Computed values

With r2SCAN+rVV10, we obtain for a (0001) slab of PtICl [R-3m] a surface energy per unit area of 0.17 J/m^2. Calculations on a (1 1 0) slab of CaNiGe2 [Cmcm] (spin-unpolarized) with PBEsol yield a work function φ of 3.26 eV. Calculations on K2Cd2O3 [P21/c] with DD-r2SCANH with spin-orbit coupling yield a lowest direct band-to-band transition energy minus band gap in DD-r2SCANH of 0.00 eV. Calculations on Cd31MoSe32 [Pm-3m] with HSE06 yield a computed E_g of 0.00 eV. Calculations on HfZr2N [P6_3/mmc] with r2SCAN+rVV10 yield a calculated density of 8.78 g/cm3, a cohesive energy per atom of 6.86 eV per atom and an electronic density of states at the Fermi level N(E_F) of 0.799 per eV per atom. With r²SCAN, we obtain for the (001) surface of BaY2S4 [Pnma] a surface energy per unit area of 0.68 J/m^2. With r2SCAN+rVV10, we obtain for a (1 1 2) slab of stannite-type Cu2CdGeTe4 (remark: may be polar) a surface energy per unit area of 0.51 J/m^2. With the study of doping limits (r2SCAN, against HSE06's band edges), we obtain for CaBi4O9 [Cmc2_1] a p-type doping limit above the VBM of 0.89 eV and an E_C − E_F at the n-type doping limit of -0.80 eV. With r²SCAN, we obtain for TaNi [Cmcm] a rigidity modulus of 67 GPa and an elastic modulus of 184 GPa. With the study of doping limits (r2SCAN+rVV10, against HSE06's band edges), we obtain for HgGa4Sb4Te [R3m] an E_C − E_F at the n-type doping limit of -0.01 eV, a p-type doping limit above the VBM of 0.22 eV and a min(n-type doping limit below CBM, p-type doping limit above VBM) of -0.01 eV. In the lab, Lu2O3 (Ia-3) shows a Young's modulus of 178 GPa (ceramic). In the lab, Lu2O3 (Mn2O3 type, Ia-3) shows a shear modulus of 69.31 GPa (polycrystal, 293 K, 96% dense, resonance). Calculations on monoclinic Lu2O3 [C2/m] with r²SCAN yield a rigidity modulus of 77 GPa and an elastic modulus of 202 GPa. With r2SCAN+rVV10, we obtain for pyrite-type MgTe2 a computed E_g of 1.34 eV. With r²SCAN, we obtain for a (11-21) slab of YRhSn [P-62m] a surface energy per unit area of 1.20 J/m^2. With r²SCAN, we obtain for Ba3MoN4 [Pbca] a bulk elastic modulus of 50 GPa. Calculations on Y17BiIr6O36 [P1] with r2SCANh yield a cell volume per atom of 13.7 Å³/atom. Calculations on a (1 1 0) slab of Nb4Ge2C [Fd-3m] with r²SCAN yield a surface energy per unit area of 2.05 J/m^2. Calculations on RhTaO4 [I4_1md] with the study of doping limits (r2SCAN, against HSE06's band edges) yield an E_C − E_F at the n-type doping limit of 1.09 eV, a p-type doping limit above the VBM of 0.70 eV and a min(n-type doping limit below CBM, p-type doping limit above VBM) of 0.70 eV. Calculations on a (2 0 1) slab of KAgS [Pnma] with r²SCAN yield a surface energy per unit area of 0.30 J/m^2. With r2SCAN+rVV10, we obtain for ScSbS3 [P21/m] a bulk elastic modulus of 29 GPa. With Boltzmann equation in the hybrid HSE06, we obtain for AgCd2InSe4 [I-42m] (temperature: 300) an orientationally averaged κ_ph at T = 300 K from the BTE with HSE06 force constants of 3.05 W m-1 K-1, a lattice thermal conductivity along the least conductive direction at 300 K (BTE, HSE06) of 3.02 W m-1 K-1, a lattice thermal conductivity anisotropy ratio κ_max/κ_min at 300 K (BTE, HSE06) of 1.03, an average phonon linewidth-to-frequency ratio at 300 K from the Boltzmann transport equation with HSE06 of 3.68 % and a coherence (tunnelling) conductivity normalised to total κ_L at 300 K (HSE06 + BTE) of 3.36 %. Calculations on Mo2NiSb [C2/m] with r²SCAN yield a cell volume per atom of 15.8 Å³/atom. With r2SCAN, against HSE06's band edges, we obtain for a substitutional vanadium impurity at the Ge site in GeSiO4 [P3_121] a donor transition level below the conduction band minimum of 3.09 eV, an acceptor charge transition level referenced to the VBM of 5.08 eV and an ionization energy of the deepest defect level, measured from the nearer band edge of 3.09 eV. With r²SCAN, we obtain for Hg4Te3Se [P-43m] a calculated density of 7.72 g/cm3, a decomposition energy (negative if stable) of 10 meV per atom, a cohesive energy per atom of 1.60 eV per atom and an electronic density of states at the Fermi level N(E_F) of 0.01 per eV per atom. With the study of adsorption in HSE06 (starting from r2SCAN's structures), we obtain for a (10-10) slab of Zr5GeSb3 [P6_3/mcm] an O adsorption energy (HSE06) of -2.252 eV. Calculations on MgZrO3 [R-3] with derived from HSE06, and from the study of self-trapping (r2SCAN, with the carrier's self-interaction removed), with any spin-orbit correction yield a computed energy gap, corrected for any spin-orbit coupling, minus the depth of the self-trapped electron state below the CBM of 4.37 eV. Calculations on a (0001) slab of hcp Mg with RPBE yield a DFT-RPBE adsorption energy E_ads of H of 0.01 eV, a DFT-RPBE adsorption energy E_ads of S of -1.78 eV and a RPBE adsorption energy difference E_ads(H) − E_ads(S) of 1.79 eV. Calculations on orthorhombic LaYO3 [Pnma] with r²SCAN yield a formation energy from the elements of -3.77 eV per atom. Calculations on Cu2ZnSnTe2Se2 [Fmm2] with r2SCAN+rVV10 yield a rigidity modulus of 25 GPa and an elastic modulus of 65 GPa. With r2SCAN+rVV10, we obtain for BaMo3Te3 [P6_3/m] a rigidity modulus of 33 GPa and an elastic modulus of 83 GPa. Calculations on ErMoC2 [Pnma] with r²SCAN (remark: 4f moments left out) yield a total magnetic moment per atom of 0.00 μB/atom. With r²SCAN, we obtain for Sc2IrO6 [P4_2/mnm] a rigidity modulus of 77 GPa and an elastic modulus of 205 GPa. Calculations on Ca4Nb2O9 [P21/c] with r²SCAN yield a computed E_g of 3.90 eV.